Task: estimate the DFT (r2SCAN) result for the point defect Y_Mg in MgSiO3 ilmenite (1 in 8) (remark: doubtful: the run may have ended in a false, metastable or unconverged electronic or spin state).
Answer: net spin magnetisation per cell 0.926 μ_B and largest local spin magnetic moment μ_spin 0.328 μ_B

Q: What does MACE-MPA-0 (machine-learned potential) give for LaPrSc2Pt4Ge4 in #12?
A: The heat of formation is -1.09 eV/atom.

Q: What does DFT (r2SCAN) give for the (010) facet of Sc6PtCu5 in #65 (13.6 Å film)?
A: The E_vac − EF is 3.54 eV.

Task: estimate the DFT (PBEsol) result for the point defect Fe_Ni (next to 4 Cu and 8 Ni) in Ni3Cu in #12 (1 in 27).
Answer: ΔE_sub -0.24 eV

Q: What does HISS give for the (001) facet of TiSe2 in #227 (5.0 Å film) (remark: doubtful: it includes the strain energy of another functional's geometry)?
A: The surface energy γ is 0.36 J m⁻².

Q: What does HISS give for the (101) facet of La4YSn3 in #140 (8.3 Å film)?
A: The calculated band-gap energy is 0.00 eV.

Q: What does DFT (PBEsol) give for the (100) facet of CoPt3Ni2 in #12 (12.9 Å film)?
A: The calculated band-gap energy is 0.00 eV.

Task: estimate the DFT (r2SCAN) result for FrOsF6 in R-3.
Answer: largest local spin magnetic moment μ_spin 2.281 μ_B

Q: What does DFT-LDA give for the (10-10) surface of Ti2Al in P63/mmc (11.7 Å film)?
A: The E_vac − EF is 3.92 eV.

Q: What does hybrid DFT (HSE06) give for a neutral C vacancy (next to 3 Nb and 3 Ti) in Ti3Nb2Al2C3 in R-3m (40-atom cell)?
A: The D(E) averaged from about 0.4 eV below to about 0.4 eV above EF is 0.299 states/eV per atom.

Q: What does DFT (r2SCAN) give for Ti3Co2Ga3 in #157?
A: The D(E) averaged from about 0.4 eV below to about 0.4 eV above EF is 0.514 states/eV per atom.

Task: estimate the DFT (r2SCAN) result for the (100) facet of Li2SrGeS4 in #121 (16.3 Å film).
Answer: ionization energy 6.73 eV

Q: What does hybrid DFT (HSE06) give for V substituting for W in W4MoO12 in I4/mmm (1 in 8) (remark: doubtful: the cells may differ in a second way, such as a distortion that only some of them made, so their differences needn't come from the stated change)?
A: The ΔE_sub is -2.72 eV.

Q: What does DFT (r2SCAN) give for a neutral H vacancy in CsB3H3 in Fm-3m (28-atom cell)?
A: The net spin magnetisation per cell is 0.999 μ_B.

Task: estimate the PET-OMat-S (machine-learned potential) result for Hf5VRu4 in #123 (remark: not the ground state).
Answer: heat of formation -0.60 eV/atom

Task: estimate the r²SCAN+SOC result for a neutral vanadium antisite on the Ga site in VRh2Ga in #123 (32-atom cell).
Answer: D(E) averaged from about 0.4 eV below to about 0.4 eV above EF 0.674 states/eV per atom

Task: estimate the PBEsol+D3(BJ) result for Pb2CGe in R3m.
Answer: calculated band-gap energy 0.00 eV

Task: estimate the DFT (r2SCAN) result for the (11-20) surface of Nb2CuCS2 in P3m1 (8.3 Å film) (remark: doubtful: it includes the strain energy of another functional's geometry).
Answer: surface energy γ 1.43 J m⁻²

Task: estimate the DFT (r2SCAN) result for the neutral point defect Va_Au in Ca2AuCu in #123 (32-atom cell, from the pure elements).
Answer: energy of formation 1.67 eV

Task: estimate the DFT (PBEsol) result for the (11-20) facet of Hf3NbN4 in #166 (6.3 Å film).
Answer: D(E) averaged from about 0.2 eV below to about 0.2 eV above EF 0.519 states/eV per atom

Task: estimate the DFT (r2SCAN) result for the neutral point defect Va_Sb in CrPt6Sb in #123 (32-atom cell) (remark: doubtful).
Answer: net spin magnetisation per cell 14.12 μ_B

Task: estimate the hybrid DFT (HSE06) result for the point defect I_Te (site 1 of 2) in Zn4S2SeTe in #156 (1 in 8) (remark: doubtful: it includes the strain energy of another functional's geometry).
Answer: ΔE_sub 1.43 eV

Q: What does hybrid DFT (HSE06) give for the (100) surface of Rb2MnHgCl6 in Fm-3m (14.4 Å film) (remark: not the ground state)?
A: The calculated band-gap energy is 1.85 eV.

Task: estimate the PET-MAD-S 1.6 (machine-learned potential) result for Sn substituting for In (site 5 of 5) in In5Al2N3As4 in R3m (1 in 15).
Answer: ΔE_sub 0.34 eV

Q: What does mBEEF give for the point defect Bi_Ga in B2 CoGa (1 in 16)?
A: The D(E) averaged from about 0.4 eV below to about 0.4 eV above EF is 0.447 states/eV per atom, the degree of spin polarisation around EF is 16.60 %, the net spin magnetisation per cell is 8.951 μ_B and the largest local spin magnetic moment μ_spin is 0.807 μ_B.

Task: estimate the DFT (r2SCAN) result for the (100) facet of Ti5PtZn2 in #139 (7.6 Å film) (remark: doubtful: it includes the strain energy of another functional's geometry).
Answer: surface energy γ 1.88 J m⁻²

Task: estimate the DFT (r2SCAN) result for the (110) facet of V2Pt3Zn in #123 (5.8 Å film).
Answer: D(E) averaged from about 0.2 eV below to about 0.2 eV above EF 0.794 states/eV per atom

Task: estimate the DFT (PBEsol) result for the point defect In_Ga (site 1 of 3) in Mg2CuGa8 in #65 (1 in 24).
Answer: ΔE_sub 0.18 eV

Q: What does DFT (PBEsol) give for the (11-20) facet of Cr2SbTe6 in #162 (7.0 Å film) (remark: not the ground state)?
A: The E_vac − EF is 5.08 eV.

Q: What does DFT (PBEsol) give for the (10-11) facet of Y4Ir2Pd in #166 (4.1 Å film)?
A: The E_vac − EF is 2.44 eV.

Task: estimate the DFT (r2SCAN) result for Hf6TiMoC6N2 in #44.
Answer: reflectance R at λ = 589 nm 32.72 %, refractive index at 589 nm 2.532, imaginary refractive index (589 nm) 1.606, refractive index at 193 nm 2.202 and imaginary refractive index (193 nm) 1.955

Q: What does DFT (r2SCAN) give for the neutral point defect Va_P (4-fold site) in Na3Ca3InP4 in #186 (44-atom cell) (remark: doubtful: the moment doesn't fit the electron count, so bands are partly filled on this k-mesh)?
A: The calculated widest gap in the density of states around EF is 1.370 eV and the calculated ε(lowest unoccupied) − ε(highest occupied) is 0.000 eV.